Computed values

amorphous In-Ga-Zn oxide (In:Ga:Zn = 3:1:1), In atom (bonded to 5 O; 3.76 Å from the defect) at interstitial H (charge -1; as H on metal; nearest metals In at 1.8 Å, Ga at 1.8 Å, In at 3.1 Å, Ga at 3.1 Å and In at 3.4 Å) by r2SCAN (remark: such values missed their lab check, which had only other elements; a learned potential made the glass; usually not the lowest form at this charge) => ¹¹⁵In quadrupole coupling C_Q (eQV_zz/h) 180 MHz, quadrupolar asymmetry parameter η$_Q$ 0.72
β-trisilicon tetranitride [#176], Al-C pair ($\mathrm{Al_{Si}}$–$\mathrm{C_{Si}}$), charge 0, spin 1/2, about C1 symmetry, nucleus: C with 3 N at 1.35 to 1.41 Å, part of the defect, 2.58 Å from the atom with the most spin by r2SCAN on HSE06 geometries => Voronoi spin population of the atom -0.001 electrons
OH-terminated α-cristobalite SiO$_2$(101) with 4.9 single Si-OH groups per nm², band of the Si-O stretch of OH bonded to Si (mixed with the bend of OH bonded to Si; motion of the slab's own bonds; 3 modes per cell) at the reacting site before the step O-H* + SiPh(OMe)3 → O-SiPh(OMe)2* + MeOH, in-plane cell area of 1.6 nm² by PBEsol (remark: not checked against measurements; rough, from few k-points) => per-cell infrared absorption intensity summed over x and y in the surface plane 450 km/mol
monoclinic ZrO2 [P21/c], Sn on Zr's site next to a vacancy of Zr, in the lowest form on its migration path by HSE06 (remark: a rival form or path lies close; not checked against measurements) => relaxation volume of the defect with charge -4, electron chemical potential at the VBM 7.6 Å^3, charge-state -4 relaxation volume, Fermi level pinned to the conduction band edge 9.9 Å^3
CH$_3$CCH/Mo(110) by RPBE//rev-vdW-DF2 (remark: the same calculation in rev-vdW-DF2 missed its lab check) => adsorption energy, with more negative values meaning stronger binding -3.09 eV, ΔE$_{form}$ (ref. CH$_4$(g) and H$_2$(g)) 1.87 eV
amorphous SiOCN with 11% H (modelled as Si40O40N18C10H14), one CO2 molecule, at one cell's bottleneck, in a ring of 8 Si, 1 C, 1 N and 6 O atoms, centred 1.93 Å from the nearest atom of the undisturbed glass, closest contact O to O 2.40 Å by r2SCAN on r2SCAN+rVV10 geometries (remark: not checked against measurements; the glass is a bond-switching model; for the intact gas, which may also react with the glass) => permeation barrier (highest point on the lowest-barrier path through the glass, relative to the free gas) 2.07 eV, activation energy for diffusion, from the most stable site to the top of the easiest path through the glass 2.30 eV
a-In–Ga–Zn–O with cation ratio In:Ga:Zn = 2:1:2, In atom (bonded to 5 O; to 6 O without the defect; 3.65 Å from the defect) at interstitial H (charge +1; as a hydroxyl; nearest metals Ga at 2.3 Å, Ga at 2.5 Å, Zn at 2.7 Å, Ga at 3.3 Å and In at 3.3 Å) by HSE06 on r2SCAN geometries (remark: such values missed their lab check, which had only other elements; a learned potential made the glass; includes a lasting rearrangement of the glass) => ¹¹⁵In quadrupole coupling C_Q (eQV_zz/h) -191 MHz
an antiparallel bilayer of HfS2 midway between AbC AcB and AbC BaC stacking, under a vertical pressure of 2 GPa, sites lettered from the bottom, anions in capitals by LDA (remark: not checked against measurements) => relative energy (enthalpy) vs. AbC AcB stacking 21.17 meV per unit cell, d$_{int}$ (distance between the layers' facing atomic planes) 2.767 angstrom
monolayer MoS2, etch step Cl2(g) → Cl (held as an anion, near the surface but with no covalent bond to it) + Cl (on 1 S) (Cl2 breaking its Cl-Cl bond), surface area of 1.40 nm² per cell by transition-state theory on RPBE//r2SCAN+rVV10 (remark: not checked against measurements; a lower path may exist) => log10 r (r in s⁻¹ per free site) from the gas phase at 1 Torr, 25 °C -26.4, log10 r (r in s⁻¹ per free site) from the gas phase at 1 Torr, 250 °C -13.9, log10 r (r in s⁻¹ per free site) from the gas phase at 1 Torr, 600 °C -7.1
single W atom on suspended pristine single-layer 1H-MoS$_2$, 2% biaxial tension applied by r2SCAN+rVV10 (remark: not checked against measurements) => penetration barrier through the sheet from the landing site 2.01 eV
a-In–Ga–Zn–O with cation ratio In:Ga:Zn = 1:3:6, O atom (neighbours Ga at 1.87 Å (which has 4 O), Zn at 1.95 Å (4 O), Zn at 2.10 Å (4 O), Zn at 2.11 Å (4 O)), pristine structure from quench run 4, 1 eV line broadening, absolute energy scale set by the measured peak of ZnO by LAK with a full core hole on r2SCAN geometries (remark: not checked against measurements; a learned potential made the glass) => maximum cross-section σ$_{max}$ of the 1st of 3 O K-edge absorption peaks 1.37 Mb, O K-edge absorption cross section at the 2nd of 3 peaks 0.82 Mb, maximum cross-section of the 3rd of 3 peaks in the O K-edge absorption spectrum 0.42 Mb
zinc-blende GeSi [F-43m], Bi on Ge's site, ordered model, charge +1, no free-carrier scattering, 1e20 defects/cm³, 300 K, relaxation-time approximation by HSE06 (partly with r2SCAN force constants) + T-matrix and Boltzmann transport (remark: the same calculation in r2SCAN missed its lab check on dopants that give free carriers; the real, disordered material conducts heat much less well) => phonon frequency at 50% cumulative lattice thermal conductivity 1.6 THz, phonon mean free path at 50% cumulative thermal conductivity 190 nm
Ir(111) (clean surface), C atom (in C8H13Pt; bonded to 3 H and Pt; one of 2 alike) of the adsorbed product of the step Pt(MeCp)Me3 → Pt(MeCp)Me2* + Me*, surface coverage 0.98 nm⁻² by r2SCAN ΔSCF on r2SCAN+rVV10 geometries (remark: its lab check passed, but had no case like this; the product may have lower forms) => binding energy E$_b$ of the carbon 1s level with respect to the Fermi energy after calibration to one experimental line 283.04 eV
free-standing (001) slab of monoclinic (P21/c) HfO$_2$ with 2 cation layers, adsorbate density 2 H$_2$O/26 Å² on each face by PBEsol on r2SCAN+rVV10 geometries (remark: not checked against measurements) => E$_{form}$ from bulk monoclinic P21/c and free molecular H$_2$O at 0 K -116.4 meV per cation
molybdenum vacancy in free-standing single-layer 2H-MoSe$_2$ by rev-vdW-DF2 (remark: such values missed their lab check) => (+1/0) CTL above the VBM 0.05 eV, (+1/0) CTL below the CBM 1.44 eV, vacuum-aligned ε(+1/0) -5.48 eV, (0/−1) CTL above the VBM 0.85 eV, (0/−1) CTL below the CBM 0.65 eV, vacuum-aligned ε(0/-1) -4.69 eV
bare α-Al2O3(0001), C atom (bonded to H and 2 C; one of 5 alike) of intact adsorbed MgCp2, coverage 0.73 per nm² by PBEsol ΔSCF on r2SCAN+rVV10 geometries (remark: its lab check passed, but had no case like this; partly dissociated, with a bond stretched by over 18%) => C 1s binding energy (referenced to the vacuum level of the adsorbate-free surface, calibrated to one measured line) 289.02 eV
H_i near the interface of Si$_{0.5}$Ge$_{0.5}$ pseudomorphically grown on Si(001), 1.4 Å into the Si0.5Ge0.5 from interface 1, bonded to 1 Ge + 1 Si at charge +1, bonded to 1 Si at charge -1, Fermi level at the VBM of Si0.5Ge0.5, against H2 molecules by HSE06 (remark: one site in one model; its depth differs with its charge; not checked against measurements) => E$_{form}$(q = +1) 1.36 eV
a bilayer of MoSSe (S-Mo-Se from the bottom) on WSe2 in AbA AcA stacking, sites lettered from the bottom, anions in capitals, strained to a common lattice by rev-vdW-DF2 (remark: not checked against measurements; sensitive to the choice of valence shells) => ΔE relative to AbA BaB stacking 74.67 meV per unit cell, d$_{int}$ (distance between the layers' facing atomic planes) 3.663 angstrom
glassy InGaZnO$_4$, Ga atom (bonded to 4 O; 2.65 Å from the defect) at an O vacancy (charge 0; the missing O was bonded to 1 In, 1 Ga and 1 Zn; nearest metals Zn at 1.7 Å, Ga at 1.7 Å, In at 2.5 Å, Ga at 2.6 Å and In at 2.9 Å) by HSE06 on r2SCAN geometries (remark: such values missed their lab check; a learned potential made the glass; includes a lasting rearrangement of the glass) => ⁷¹Ga quadrupole coupling C_Q (eQV_zz/h) 20.0 MHz
the aqueous cleavage of the Si-Si bond of Si(SiH3)2(OH)-SiH3 (a cluster model of silicon) by water, 4 further explicit waters, in pure water, associative path by ωB97M-V/SMD//B3LYP-D4 (remark: this method missed its lab check) => reactant-complex free energy at 25 °C, referenced to the free reactants 18.2 kJ mol⁻¹, ΔG‡(TS1) relative to separated reactants (Si–O formation + 2 H transfers, 25 °C) 97.7 kJ mol⁻¹, ΔG of the first intermediate (adduct) vs. separated reactants at 25 °C 94.9 kJ mol⁻¹, relative free energy at 25 °C of the adduct formed as the second intermediate, with the sum of the isolated reactants set to zero 99.4 kJ mol⁻¹, Gibbs energy of the third transition state relative to the separated reactants (Si-Si breaks and H transfer, 25 °C) 102.1 kJ/mol, relative free energy ΔG of the bond-cleaved intermediate Int3 bearing a new group on the centre at 25 °C (separated reactants taken as zero) 93.6 kJ mol⁻¹
parallel-oriented vdW heterobilayer of SnSe$_2$ on GaSe whose stacking order changes from AbbA BcA to AbbA CaB by in-plane translation, stacking order: bottom → top, anions: uppercase, in-plane lattices: strained to match by r2SCAN+rVV10 (remark: not checked against measurements; the shear stress is rough) => peak interlayer shear stress (out of AbbA BcA stacking) 294 MPa
the gas-phase reaction Ta(NEt)(OiPr)3 → Ta(NEt)(OH)(OiPr)2 + propene by r2SCAN-D4//PBE0-D3(BJ) (remark: not checked against measurements) => reaction enthalpy change, ΔH$_{rxn}$ (298 K) 76.5 kJ mol⁻¹
gas-phase oxidative addition of H$_2$ to Pt(CH$_3$)$_2$(CO)$_2$ to form PtH$_2$(CH$_3$)$_2$(CO)$_2$ by r2SCAN-D4//ωB97X-D3(BJ) (remark: the same calculation in ωB97M-V missed its lab check on activation energies) => 298 K activation enthalpy for the singlet channel measured from the separated-reactant asymptote 105.4 kJ mol⁻¹
gas-phase dissociation isoprene → CH3C(CH2)CHCH + H, parent molecule: 2-methyl-1,3-butadiene by r2SCAN-D4//ωB97X-D3(BJ) (remark: not checked against measurements) => bond dissociation energy at 0 K 4.50 eV
InF$_3$⁻ + C$_2$H$_4$ channel of dissociative attachment to InF$_3$(C$_2$H$_4$) in the gas phase by r2SCAN-D4//ωB97X-D3(BJ) (remark: not checked against measurements) => reaction threshold energy from thermochemistry at 0 K -1.76 eV
SiCl(CH$_3$)$_3$* dissociation to Si(CH$_3$)$_3$* + Cl* at the (111) surface of copper by rev-vdW-DF2 (remark: this method missed its lab check) => reaction barrier measured from the adsorbed reactant 1.00 eV, saddle-point energy with respect to the gaseous reactant 0.56 eV
the gas-phase dissociation CuCl(NH3) → Cu(NH3) + Cl by ωB97M-V//ωB97X-D3(BJ) (remark: not checked against measurements) => bond dissociation energy at 0 K 5.00 eV
pristine TiN(100), reaction Mo(NMe2)4 → C8H23MoN4* + H* (by C-H scission, on the surface's metal atoms; Mo(NMe2)4 = tetrakis(dimethylamido)molybdenum) at a full inhibitor layer of bis(dimethylamino)dimethylsilane (bound by SiMe2(NMe2)2 → SiC4H12N* + C2H6N*; 1.1 per nm²), A = 1.78 nm² per cell by optB88-vdW//r2SCAN+rVV10 (remark: not checked against measurements; its electronic state is in doubt) => ΔE‡ relative to the separated reactants 0.86 eV, activation barrier from the adsorbed state 1.78 eV, ΔE$_{TS}$, inhibited minus uninhibited surface, each at its best site 3.54 eV
reaction cyclo[CH2CH2CH2CH2CH2]* → cyclo[CH2CH2CH2CH2CH]* + H* on Si-terminated TiSi(210) (axes b < c < a) by harmonic transition-state theory on optB88-vdW//rev-vdW-DF2 (remark: the same calculation in rev-vdW-DF2 missed its lab check on barriers) => log10 of the forward rate coefficient in s⁻¹ at 200 °C 1.9, log10 of the forward rate coefficient in s⁻¹ at 300 °C 3.5, log10 of the forward rate coefficient in s⁻¹ at 400 °C 4.7, common logarithm of the rate constant of the back reaction in s⁻¹ per site, at 300 °C and unit coverages 7.9, log10 of the reactive sticking probability at 300 °C -7.1
reaction HCl* + O* → OH* + Cl* on Mo/Si-terminated tetragonal MoSi2(110) by harmonic transition-state theory on optB88-vdW//rev-vdW-DF2 (remark: the same calculation in rev-vdW-DF2 missed its lab check on barriers; the saddle has no imaginary mode on a rigid slab) => log10(k$_f$/s⁻¹) at 200 °C, per site at unit coverages 10.1, log10(k$_f$/s⁻¹) at 300 °C, per site at unit coverages 10.4, log10(k$_f$/s⁻¹) at 400 °C, per site at unit coverages 10.6, common logarithm of the rate constant of the back reaction in s⁻¹ per site, at 300 °C and unit coverages 4.9
alpha-gallium(III) nitride, Ta atom occupying a Ga lattice site ($\mathrm{Ta_{Ga}}$) by HSE06 => Ta–N nearest-neighbour bond length for charge +2 1.94 angstrom, off-center displacement of Ta (charge state +2) 0.04 angstrom, Ta–N nearest-neighbour bond length for charge +1 1.97 angstrom, off-center displacement of Ta (charge state +1) 0.11 angstrom
V$_3$B$_4$ [#71], (010)-oriented single crystal, current in the (010) plane at 90° to [100], completely diffuse boundary scattering at the surfaces by r2SCAN + a Boltzmann size-effect model (remark: not checked against measurements; its bulk resistivity comes from a calculation that missed its lab check) => electrical resistivity at T = 295 K for a square cross-section interconnect line with 5 nm width 29.3 μΩ-cm, electrical resistivity at T = 295 K for a square cross-section interconnect line with 10 nm width 19.8 μΩ-cm, electrical resistivity at T = 295 K for a square cross-section interconnect line with 20 nm width 15.0 μΩ-cm